a-GaZnO (Ga:Zn = 1:5), O atom (neighbours Ga at 1.89 Å (which has 4 O), Zn at 1.97 Å (3 O), Zn at 2.06 Å (4 O), Zn at 2.28 Å (5 O); 2.22 Å from the defect) at an O vacancy (charge +2; the missing O was bonded to 4 Zn; nearest metals Zn at 2.1 Å, Zn at 2.4 Å, Zn at 2.6 Å, Zn at 3.0 Å and Ga at 3.2 Å), broadening = 1 eV, energy calibrated to expt. ZnO peak
functional: r²SCAN with half a core hole
remark: such values missed their lab check; a learned potential made the glass; includes a lasting rearrangement of the glass
onset energy of the oxygen K-edge NEXAFS spectrum at the 0.25 Mb level: 532.11 eV
spectral centroid E_c of the oxygen K-edge absorption in the range 528 to 548 eV: 538.59 eV
location of the 1st of 2 maxima in the O K-edge absorption cross-section: 535.6 eV
O K-edge absorption peak energy (2nd of 2 peaks): 545.0 eV

Ir (Fm3̄m), Cu randomly substituted for Ir, 12.0 defects per 100 lattice sites
functional: PBEsol
volumetric mass density: 21.2 g/cm³
(V − V_perfect)/V_perfect at equal number of lattice sites (uncertainty ≥ 0.5 pp): -1.7 %

Si2H6 adsorbed on Ni/Si-terminated NiSi(111) precovered with 8.6 CO per nm², 1.16 nm² cell
functional: rev-vdW-DF2
remark: this method missed its lab check on clean surfaces; the surface itself rearranges
E_ads (negative if bound): -0.34 eV

Ge(111), with one H on each top Ge atom, etch step (*Ge)3Ge(NH2) + H2O(g) → (*Ge)2Ge(NH2)(OH) + *GeH (H2O breaking the Ge-Ge back bond), 1.25 nm² cell
functional: transition-state theory on rev-vdW-DF2//r²SCAN+rVV10
remark: r2SCAN+rVV10 missed its lab check on barriers
decadic logarithm of the barrier-crossing frequency per vacant site in s⁻¹ from the gas at 1 Torr and 25 °C: -27.0
decadic logarithm of the barrier-crossing frequency per vacant site in s⁻¹ from the gas at 1 Torr and 250 °C: -14.7
decadic logarithm of the barrier-crossing frequency per vacant site in s⁻¹ from the gas at 1 Torr and 600 °C: -8.0
log base 10 of the per-second reaction rate constant of the adsorbed species at 25 °C: -22.7
log base 10 of the per-second reaction rate constant of the adsorbed species at 250 °C: -8.6
log base 10 of the per-second reaction rate constant of the adsorbed species at 600 °C: -1.0

a-La₂O₃/a-HfO₂ interface with a nearby oxygen vacancy, at a depth of 1.2 Å in amorphous HfO₂ from interface 2, with 3 Hf and 1 La nearest neighbors, E_F = E_VBM of a-La₂O₃, relative to molecular O₂
functional: HISS
remark: one site in one model; a lower structure may be missing; not checked against measurements
formation energy for a defect charge of +2: -2.42 eV

Ag/W(211) (single adatom)
functional: transition-state theory on PBEsol
remark: the same calculation in r2SCAN+rVV10 missed its lab check on barriers; the search for paths was incomplete; a saddle lies slightly off the traced path
single-path hopping rate in the second most favorable direction at 25 °C: 0.35 s⁻¹
single-path hopping rate in the second most favorable direction at 100 °C: 120 s⁻¹
single-path hopping rate in the second most favorable direction at 250 °C: 88000 s⁻¹
single-path hopping rate in the second most favorable direction at 400 °C: 3.5e+06 s⁻¹

beta-Ga₂O₃ (C2/m), zinc–gallium defect pair (Zn(Ga)–Gaᵢ), minimum-energy configuration at every charge state
functional: r2SCAN
remark: not checked against measurements
relaxation volume in charge state +2 with the Fermi level at the valence band maximum: 15.0 Å3
relaxation volume for q = +2, E_F at the CBM: 29.5 Å3
change in formation energy per unit tensile biaxial strain in the (001) plane for charge state +2 with the Fermi level at the valence band maximum: -179 meV/%
formation energy change per unit tensile strain under [100] uniaxial stress, q = +2, E_F at the valence band maximum: -103 meV/%

wurtzite ZnO (P63mc), Li on Zn's site next to S on O's site, charge 0, spin 1/2, about Cs symmetry, nucleus: S with 3 Zn at 2.28 to 2.30 Å and 1 Li at 2.43 Å, part of the defect and with the most spin
functional: DD-PBE0 on HSE06 geometries
remark: this charge is never the stable one
³³S NQCC: -32.6 MHz
atomic spin population (Voronoi partitioning): 0.587 electrons

the reaction MoCp2Cl* → MoCp2* + Cl* on Mo(110)
functional: harmonic transition-state theory on RPBE//rev-vdW-DF2
remark: an adsorbate's ring lies on the surface, and has nearly left its metal
log10 of the forward rate constant in s⁻¹ at 200 °C: 12.1
log10 of the forward rate constant in s⁻¹ at 300 °C: 12.2
log10 of the site-normalized backward rate constant in s⁻¹ at unit coverages, 300 °C: 5.7

the aqueous cleavage of the Ga-N bond of Ga(NH2)2(NH3)-NHGa(NH2)2(NH3) (a cluster model of GaN) by F⁻, 3 further explicit waters, etchant at 1 mol/L, a path on which the metal first binds the new group
functional: PBE0-D3(BJ)/SMD//B3LYP-D4
remark: this method missed its lab check; the change with temperature is unreliable; the metal has fewer neighbors than in many solids, so may react far more easily than its film; the metal may hold too few waters; ωB97M-V's barriers on metals are below measured ones; forms with a further bridge, which can be much lower, were left out
common logarithm of the transition-state theory (TST) rate per bond per second in 1 molar etchant at 80 °C: 4.0

α-cristobalite SiO₂(101) with 4.9 Q³ silanols/nm², Si atom (in C6H18Cl2GeSbSi2; bonded to 3 C and Sb; one of 2 alike) of the adsorbed product of the step O-GeCl3* + Sb(SiMe3)3 → O-GeCl2(Sb(SiMe3)2)* + SiMe3Cl (earlier: GeCl4 binds at O-H and loses Cl as HCl), adsorbed at a surface density of 0.61 × 10¹⁴ per cm²
functional: HSE06 ΔSCF on r²SCAN+rVV10 geometries
remark: its lab check passed, but had no case like this; the product may have lower forms; less sure, as electrons probably drifted into a level that the hole pulls down
Si 2p3/2 core ionization energy (relative to the vacuum level of the surface with no adsorbate, calibrated using one experimental peak): 105.70 eV
Si 2p3/2 relative binding energy (substrate line set to zero): -3.00 eV

H-terminated Si(100)-(2×1) (one H per dimer atom), one impact of a neutral 15 eV Ar atom, perpendicular incidence, path 1.92 Å from one Si lying 1.2 Å below the top and 0.14 Å from a second Si lying 2.5 Å below the top, slab temperature 0 K, depths referenced to the highest host atom, positive downward
functional: r²SCAN molecular dynamics
remark: one trajectory, not a mean
E_kin of the projectile at 48.3 fs: 3.31 eV
E_kin of the projectile at 63.7 fs: 0.22 eV
E_kin of the projectile at 147.3 fs: 0.03 eV
E_kin of the projectile at 272.7 fs: 0.14 eV
E_kin of the projectile at 389.3 fs: 0.65 eV
E_kin of the projectile at 457.5 fs: 0.72 eV

a 6-layer stack of BN in Ab Bc Ab Bc Ca Ab stacking, sites lettered from the bottom, anions in capitals
functional: LDA
remark: not checked against measurements; the LDA lacks long-range dispersion
E_b per interface: 10.28 meV/Å^2

initially bare cubic TaN(100), after adsorbing 7.8 F per nm², reaction 1/2 F2(g) → F(surface), 0.77 nm² cell
functional: r²SCAN+rVV10
remark: not checked against measurements; r2SCAN+rVV10's magnetism here may be an artefact; the starting surface has a lower form
average ΔE of reaction over the coverage range from zero to the present coverage: -4.77 eV
average reaction energy from 5.2 per nm² to this coverage: -4.57 eV

the second transition state in the aqueous cleavage of the In-O bond of InCl2(H2O)-OIn(OH)2(H2O) (a cluster model of In2O3) by F⁻, 3 further explicit waters, etchant at 1 mol/L, a path on which the metal first binds the new group; at this point: In-O breaks
functional: B3LYP-D4/C-PCM
In-O bond distance (bond to the leaving group): 3.214 Å
imaginary frequency magnitude: 87 1/cm

AlH(CH₃)(ads) on Al₃Sc(111) (Al/Sc-terminated, precovered with Cp at 3.0 × 10¹⁴ cm⁻²), surface cell area 2.03 nm²
functional: rev-vdW-DF2
remark: the surface itself rearranges; may include a further rebuilding of the surface
shortest adsorbate-to-substrate Al–Sc bond distance: 2.70 Å
minimum Al(ads)-Al(surf) bond distance: 2.71 Å
shortest adsorbate-to-substrate H–Sc bond distance: 2.00 Å
adsorbate Al–C bond length: 1.97 Å
adsorbate C–H bond length: 1.10 Å
adsorbate Al–H bond length: 1.69 Å

amorphous In-Ga-Zn-O (In:Ga:Zn = 2:1:3), O atom (bonded to 4 In; 2.90 Å from the defect) at interstitial H (charge -1; as H on metal; nearest metals Zn at 1.7 Å, In at 1.8 Å, Zn at 2.7 Å, Zn at 2.8 Å and Zn at 3.0 Å)
functional: LAK on r²SCAN geometries
remark: such values missed their lab check; a learned potential made the glass; usually not the lowest form at this charge; includes a lasting rearrangement of the glass
¹⁷O quadrupole coupling C_Q (eQV_zz/h): 1.73 MHz

NiSi2 (Fm-3m), randomly placed Al atoms on Si sites, 12.1 per 100 lattice sites, or 18% of the Si sites
functional: LDA on PBEsol geometries
Fermi-level DOS per atom: 0.20 states/(eV atom)

monoclinic HfO2 (P21/c), Sr on Hf's site next to interstitial H, charge 0, spin 1/2, about C1 symmetry, nucleus: Sr with 7 O at 2.30 to 2.49 Å and 1 H at 2.75 Å, part of the defect, 2.36 Å from the atom with the most spin
functional: DD-PBE0 on HSE06 geometries
remark: this charge is never the stable one; the sign means little, as η is near 1
⁸⁷Sr quadrupolar coupling constant C_Q: -78.6 MHz

structurally amorphous Ti₄₈C₁₂N₄₀, quenched from the melt, no thermal motion
functional: PBEsol + Kubo-Greenwood
remark: the same calculation in r2SCAN missed its lab check on glasses; some light atoms bonded to each other; a learned potential made the glass
residual (temperature-independent) part of the resistivity: 279 μΩ-cm

GaN, magnesium–manganese defect pair (Mg(Ga)–Mn(Ga)), charge +1, spin 1, about Cs symmetry, nucleus: Mn with 4 N at 1.76 to 1.82 Å, part of the defect and with the most spin
functional: PBEsol on HSE06 geometries
atomic spin population (Voronoi partitioning): 1.758 electrons

a-InZnO (In:Zn = 2:1), 96 O atoms, quenched structure 7, no defects
functional: HSE06 on r²SCAN geometries
remark: such values missed their lab check; a learned potential made the glass
all-site mean magnitude of C_Q (e²qQ/h) for ¹⁷O: 2.91 MHz
mean absolute value of C_Q (e²qQ/h) for ¹⁷O at the 20 sites bound to 3 metal centres: 4.32 MHz
mean absolute value of C_Q (e²qQ/h) for ¹⁷O at the 76 sites bound to 4 metal centres: 2.54 MHz

prereaction complex for gas-phase formation of Rh(CH₃CH₂O)F₅ and HF from RhF₆ and CH₃CH₂OH by protonolysis, spin quartet
functional: ωB97M-V//ωB97X-D3(BJ)
remark: not checked against measurements
H_rel (298 K, separated reactants as zero): -166.9 kJ mol⁻¹

Ti diffusing along the (112̄2)[11̄00] STGB of hcp Ru
functional: PBEsol
remark: the same calculation in r2SCAN missed its lab check
segregation energy from the energetically most favorable site in bulk ruthenium (negative if exothermic): -0.30 eV

bilayer of GaSe-type GaInS2 (S-Ga-In-S from the bottom) on ZrS2 in AbC AbbA stacking, site order bottom to top, uppercase = anion, coherently strained layers
functional: HSE06-D3(BJ) on r²SCAN+rVV10 geometries
remark: not checked against measurements
potential step (top vacuum minus bottom vacuum): -445.8 mV

amorphous SnO2, one Ne atom, at one cell's lowest site, centred 1.88 Å from the nearest atom of the undisturbed glass, closest contact Ne to O 2.38 Å
functional: rev-vdW-DF2 on r²SCAN+rVV10 geometries
remark: not checked against measurements; a learned potential made the glass
solution energy (relative to the free gas, negative if bound): 0.87 eV

SiO₂/4H-SiC(112̄0), Si atom (bonded to 3 C at 1.89 to 1.95 Å and 1 Si at 2.46 Å; 1.8 Å from the defect's centre; 6.7 Å into the 4H-SiC from the interface) at a C vacancy (charge -2; 6.9 Å into the 4H-SiC from the interface) in a stack
functional: PBEsol ΔSCF on HSE06 geometries
remark: atoms' shifts narrowly missed their lab check; one small model of the interface; the frozen core made Si's shifts 12% too large in test molecules
Si 2p core-level shift relative to the mean binding energy inside defect-free 4H-SiC: -1.61 eV
Si 2p binding energy shift due to initial-state effects, relative to the line averaged over the 4H-SiC interior before the defect is introduced: -1.25 eV
total minus initial-state Si 2p core-level shift, both referenced to the mean line inside defect-free 4H-SiC: -0.36 eV

clean (001)-oriented C54 TiSi₂ surface, Si atom (in Br2Si; bonded to 2 Br, and to 2 Si and 2 Ti of the surface) of reacted SiBr4 (split into Br2Si (on Si and Ti) and 2 × Br (on Ti)), adsorbed at a surface density of 0.64 × 10¹⁴ per cm²
functional: r²SCAN+rVV10
remark: the thin slab distorts; the surface is metastable, as it has a lower form; other products may be lower
bonded Si–Br distance: 2.34 Å
shortest bond length Si-Si (to the surface): 2.23 Å
longest bond length Si-Si (to the surface): 2.24 Å
shortest Si–Ti bond length to the surface: 2.79 Å
d_max(Si–Ti_surf): 2.80 Å
Δz above the uppermost heavy atom of the adsorbate-free surface: 1.4 Å

a-InGaO (In:Ga = 2:1), O atom (bonded to 2 In and 1 Ga; 3.05 Å from the defect) at an O vacancy (charge 0; the missing O was bonded to 2 In and 1 Ga; nearest metals In at 1.7 Å, Ga at 1.9 Å, In at 2.4 Å, In at 3.4 Å and In at 3.4 Å)
functional: LAK on r²SCAN geometries
remark: such values missed their lab check; a learned potential made the glass; it may ionize in a larger cell
¹⁷O quadrupole coupling C_Q (eQV_zz/h): 3.50 MHz

clean GaAs(001)-c(4×4)β, neutral Si atom on As's site, 1.28 nm² cell
functional: RPBE//r²SCAN+rVV10
remark: r2SCAN+rVV10 missed its lab check
segregation energy E(L1) − E(L8): -0.42 eV
segregation energy from the eighth atomic layer to the second atomic layer (a fourfold site next to two anions) (negative if favourable): -0.39 eV
segregation energy from the eighth atomic layer to the second atomic layer (a threefold site next to one anion) (negative if favourable): 0.03 eV
layer-8-to-layer-4 segregation energy, negative if favored: 0.17 eV
segregation energy E(L6) − E(L8): 0.08 eV

a-InGaZnO₄ cooled at a rate of 3 × 10¹² K/s, O atom (bonded to 1 In, 1 Ga and 1 Zn; 3.83 Å from the defect) at an O vacancy with one H 3.7 Å away (charge -1; as H on metal; the missing O was bonded to 1 In, 1 Ga and 2 Zn; the metals nearest to the vacant site are Ga at 1.2 Å, Ga at 1.7 Å, Ga at 2.8 Å, Zn at 3.0 Å and In at 3.3 Å)
functional: LAK on r²SCAN geometries
remark: such values missed their lab check; a learned potential made the glass; it may ionize in a larger cell; metals trap two of the electrons, and in HSE06 such forms are almost never as stable as charge +1
¹⁷O quadrupole coupling C_Q (eQV_zz/h): 4.59 MHz

anatase TiO₂ (I4₁/amd), titanium monovacancy (V(Ti)), N↑ − N↓ equivalent to 2 μB at q = 0 and 1 μB at q = -1, higher-lying local minimum at q = 0
functional: HISS
remark: one charge is never the lowest (negative U); one vibration describes it poorly; the carrier changes its orbital on the way; such barriers missed their lab check, and real ones can be far lower
classical electron capture barrier at charge 0 from the configuration coordinate diagram: 0.09 eV
Marcus-theory energy barrier to electron capture, initial charge 0: 0.08 eV